Simulation summary

tantalum monosulfide in R-3m, No. 166 | GGA-PBE | crystal density 8.27 g/cm³ | E_hull (compound itself excluded from the hull) 95 meV per atom | cohesive energy per atom 6.41 eV atom⁻¹ | total DOS at the Fermi energy 0.27 per eV per atom [experimental value: TaS (phase not stated): density 9.2 g/cm³]
Sr2Ca2Al5 in P6_3/mmc, No. 194 | r²SCAN | crystal density 2.65 g/cm³ | E_hull (compound itself excluded from the hull) -4 meV per atom | cohesive energy per atom 3.16 eV atom⁻¹ | total DOS at the Fermi energy 0.51 per eV per atom
NaCo2O4 in P2_1/m, No. 11 | r2SCAN+U | crystal density 4.52 g/cm³ | E_hull (compound itself excluded from the hull) -14 meV per atom
rhombohedral mercury titanate in R3c, No. 161 | GGA-PBE | crystal density 8.22 g/cm³ | E_hull (compound itself excluded from the hull) 114 meV per atom | cohesive energy per atom 4.81 eV atom⁻¹
ThNiAl2 in Cmcm, No. 63 | r²SCAN | crystal density 7.55 g/cm³ | E_hull (compound itself excluded from the hull) 37 meV per atom | cohesive energy per atom 5.02 eV atom⁻¹ | total DOS at the Fermi energy 0.47 per eV per atom
CrNiPt in Imm2, No. 44 | r²SCAN | crystal density 13.03 g/cm³ | E_hull (compound itself excluded from the hull) 104 meV per atom | cohesive energy per atom 4.82 eV atom⁻¹ | total DOS at the Fermi energy 0.90 per eV per atom
orthorhombic lanthanum manganese oxide | r2SCAN+U+rVV10 | crystal density 6.69 g/cm³ | E_hull (compound itself excluded from the hull) -36 meV per atom | total DOS at the Fermi energy 0.09 per eV per atom [experimental value: density 6.57 g/cm³]
Cs5Ag2F8 in C2/m, No. 12 | GGA-PBE | crystal density 4.06 g/cm³ | E_hull (compound itself excluded from the hull) 48 meV per atom | cohesive energy per atom 3.32 eV atom⁻¹